First-principles data

r2SCAN+rVV10 on rescaled rev-vdW-DF2 geometries gives Si_Mo in Mo(110) (site depth 2.1 Å) (remark: the same calculation in rev-vdW-DF2 missed its lab check on pure metals) a substitution energy (Si taken from solid Si, Mo returned to solid Mo) of -0.37 eV and a segregation energy (from the like site 4.4 Å deep, negative if this site is favored) of 0.12 eV.

transition-state theory on optB88-vdW//r2SCAN+rVV10 gives the reaction Ru(tmm)(CO)3 → Ru(tmm)(CO)2* + CO (Ru(tmm)(CO)3 = tricarbonyl(trimethylenemethane)ruthenium) on β-Si3N4(0001) with 6.0 OH and 6.0 NH per nm² (1.50 nm² cell, gas at 10 Pa) (remark: r2SCAN+rVV10 missed its lab check on sticking probabilities; the slab has a lower form; with estimated vibrations) a log10 of the net rate per site in s⁻¹, ignoring competing reactions (150 °C) of -12.0, a log10 of the net rate per site in s⁻¹, ignoring competing reactions (250 °C) of -9.8, a log10 of the net rate per site in s⁻¹, ignoring competing reactions (350 °C) of -8.2 and a log10 of the net rate per site in s⁻¹, ignoring competing reactions (450 °C) of -7.0.

ωB97X-D3(BJ) predicts that the gas-phase reaction MoO2Br2 + SiF(OH)(OSiH3)2 → MoO(OSiF(OSiH3)2)(OH)Br2 (second reactant: a molecular model of a silanol beside a fluoride; surface modeled: silica) has an activation entropy at 298 K and 1 bar (from separated reactants, singlet path) of -231.0 J/(mol K) and a zero-point contribution to the activation enthalpy (from separated reactants, singlet path) of -2.9 kJ/mol.

LC-ωPBE-D3(BJ)/SMD//B3LYP-D4 predicts that rupture of the Si–O bond of SiF3-OSiH3 (a molecular model of SiO2) on water attack assisted by 1,2-diaminoethane in aqueous medium (3 additional explicit water molecules, 1 M etchant, associative mechanism) (remark: this method missed its lab check; another path, with a much lower barrier, may be taken instead) has a Gibbs energy barrier at 25 °C (largest rise from the reactants or any minimum reached first) of 40.4 kJ/mol and a log10 of the Eyring rate per bond in s⁻¹ (25 °C, 1 mol/L of etchant) of 5.7.

HSE06 on r2SCAN geometries gives an O atom (bonded to 3 In and 1 Ga; 3.39 Å from the defect) at interstitial H (charge -1; as a hydroxyl; nearest metals Ga at 2.5 Å, In at 2.6 Å, Ga at 2.8 Å, In at 3.2 Å and In at 3.3 Å) in amorphous ternary oxide containing indium and gallium in a mole ratio of 1 to 1 (remark: such values missed their lab check; a learned potential made the glass; metals trap two of the electrons, and in HSE06 such forms are almost never as stable as charge +1) a quadrupole coupling C_Q of ¹⁷O of 2.34 MHz.

RPBE//r2SCAN+rVV10 predicts that initially clean Pd(111) after adsorption of 22.9 H atoms per nm² (periodic surface cell, 0.79 nm² in area) (remark: its electronic state is in doubt; r2SCAN+rVV10 missed its lab check on level shifts; r2SCAN+rVV10's magnetism here may be an artefact) has a work function of 5.18 eV and a change in work function from the unmodified surface of 0.15 eV.

r2SCAN+rVV10 predicts that the reaction Hf(NMe2)4 → C8H23HfN4* + H* (by C-H scission; Hf(NMe2)4 = tetrakis(dimethylamido)hafnium) at a full inhibitor layer of trimethoxy(propyl)silane (bound by Si(nPr)(OMe)3 → SiC6H15O3* + ½ H2; 1.9 per nm²) on Ru(0001) (clean surface) (1.57 nm² of surface per supercell) has a reacting C-H distance at the transition state of 1.68 Å, a reacting H-Ru distance at the transition state of 1.70 Å and a reacting C-Ru distance at the transition state of 2.45 Å.

r2SCAN+rVV10 gives HfO2 (amorphous, initially bare) after HBr adsorption to a surface coverage of 7.5 per square nanometer (periodic surface cell, 1.20 nm² in area) (remark: a rebuilt layer, which a real surface needn't reach; from a provisional projection; one patch of a glass that a learned potential made) a mean ICOHP of the intact back bonds to O before the modification (surface Hf bonded to 1 Br of the added atoms) of -5.28 eV and a mean ICOHP of the intact back bonds to O after the modification (surface Hf bonded to 1 Br of the added atoms) of -4.65 eV.